Compound; Method; Remark; log10 k_uni (s⁻¹) in the high-pressure limit at 200 °C; log10 k_uni (s⁻¹) in the high-pressure limit at 300 °C; log10 k_uni (s⁻¹) in the high-pressure limit at 400 °C
gas-phase reaction Pb(OEt)4 → Pb(OH)(OEt)3 + C2H4; transition-state theory on r2SCAN-D4//ωB97M-V; not checked against measurements; -9.4; -5.3; -2.4
the gas-phase reaction SiHCl3 → SiCl2 + HCl; transition-state theory on CCSD(T)//PBE0-D3(BJ); not checked against measurements; -18.3; -12.6; -8.6
gas-phase reaction Hf(NHMe)(NMe2)3 → HfH(NMe2)3 + HN=CH2; transition-state theory on CCSD(T)//PBE0-D3(BJ); "not checked against measurements; the saddle lies below the separated products"; -7.6; -4.1; -1.6
gas-phase reaction SiMe2(NMe2)2 → SiHMe2(NMe2) + MeN=CH2; transition-state theory on PBE0-D3(BJ); not checked against measurements; -22.5; -16.3; -11.9
the gas-phase reaction Ga(iBu)3 → GaH(iBu)2 + Me2C=CH2; transition-state theory on CCSD(T)//PBE0-D3(BJ); not checked against measurements; -1.4; 1.2; 3.1
gas-phase reaction SiF3(NHMe) → SiHF3 + HN=CH2; transition-state theory on r2SCAN-D4//PBE0-D3(BJ); not checked against measurements; -23.7; -17.3; -12.9
the gas-phase reaction ZnHF → Zn + HF; transition-state theory on ωB97M-V//PBE0-D3(BJ); not checked against measurements; -17.2; -11.7; -7.8
the gas-phase reaction ZnCl(NHiPr) → ZnHCl + HN=CMe2; transition-state theory on r2SCAN-D4//PBE0-D3(BJ); not checked against measurements; -3.9; -0.9; 1.2
gas-phase reaction TaF4(NEt2) → TaHF4 + EtN=CHMe; transition-state theory on ωB97M-V//PBE0-D3(BJ); "not checked against measurements; the saddle lies below the separated products"; -5.6; -2.3; 0.0
gas-phase reaction SiH2(NHtBu)2 → Si(NHtBu)2 + H2; transition-state theory on ωB97M(2)//PBE0-D3(BJ); not checked against measurements; -20.1; -14.3; -10.2
gas-phase reaction Bi(NEt2)3 → BiH(NEt2)2 + EtN=CHMe; transition-state theory on r2SCAN-D4//PBE0-D3(BJ); not checked against measurements; -8.1; -4.3; -1.6
gas-phase reaction ZnCl(NiPr2) → ZnCl(NHiPr) + propene; transition-state theory on ωB97M-V//PBE0-D3(BJ); not checked against measurements; -17.0; -11.7; -8.0